DFT results

crystal  space group  case  method  remark  result
cubic AlPt  P2_13, cubic  free-standing [110] NW (diameter 1.5 nm), 84 atoms per repeat, as Al42Pt42  r2SCAN meta-GGA  not checked against measurements; magnetic here, unlike the bulk, perhaps spuriously  excess energy over the bulk crystal (0 K) 0.490 eV/atom; excess energy per nominal surface area (0 K) 2.03 J/m²
CuAu-type GaInAs2  -  As_{Ga}, an ordered alloy, in its lowest form at each charge  r2SCAN meta-GGA  not checked against measurements  lowest principal value of the elastic dipole (positive if it expands the crystal) (charge 0) 3.9 eV; middle principal value of the elastic dipole (positive if it expands the crystal) (charge 0) 5.4 eV; highest principal value of the elastic dipole (positive if it expands the crystal) (charge 0) 5.4 eV
gas-phase formation of SiH3SiBr3 and HBr from SiBr4 and SiH4 by silylation  -  -  PW6B95-D3(BJ)//ωB97X-D3(BJ)  not checked against measurements  reaction enthalpy at 298 K 71.3 kJ/mol
gas-phase reaction Hf(NH2)(OMe)3 → Hf(NH2)(OMe)2 + OMe  -  -  PBE0-D3(BJ)  not checked against measurements  bond dissociation enthalpy at 298 K 462.4 kJ/mol; reaction entropy at 298 K and 1 bar 163 J/(mol K)
amorphous InGaZnO_x (In/Ga/Zn molar ratio 2/1/3)  -  Zn atom (bonded to 4 O at 1.90 to 2.17 Å), defect-free, quenched sample 1  r2SCAN with semicore states  such values missed their lab check; a learned potential made the glass  quadrupole coupling C_Q of ⁶⁷Zn 29.7 MHz
aqueous cleavage of the Si-O bond of Si(CH3)3-OSi(OH)3 (a cluster model of a silylated oxide or low-k film) by HF with HCl  -  3 further explicit waters, etchant at 1 mol/L, its parts already together, direct path with no adduct  PBE0-D3(BJ)/SMD//B3LYP-D4  this method missed its lab check  Gibbs energy of the reactant complex relative to the separated reactants (25 °C) 9.2 kJ/mol; Gibbs energy of the transition state relative to the separated reactants (Si-F forms, Si-O breaks and 2 H transfers, 25 °C) 98.1 kJ/mol; Gibbs energy of the product complex relative to the separated reactants (25 °C) 9.6 kJ/mol
amorphous InGaZnO_x (In/Ga/Zn molar ratio 3/1/2)  -  O atom (bonded to 1 In, 1 Ga and 1 Zn at 1.91 to 2.26 Å), defect-free, quenched sample 5  LAK on r2SCAN geometries  such values missed their lab check; a learned potential made the glass  quadrupole coupling C_Q of ¹⁷O 3.16 MHz
the gas-phase reaction La(acac)3 + H2O → La(OH)(acac)2 + Hacac  -  acac: acetylacetonato  ωB97M-V//PBE0-D3(BJ)  not checked against measurements  reaction enthalpy at 298 K 83.2 kJ/mol; Gibbs energy of reaction at 298 K and 1 bar 68 kJ/mol; Gibbs energy of reaction at 500 K and 1 bar 56 kJ/mol; Gibbs energy of reaction at 700 K and 1 bar 44 kJ/mol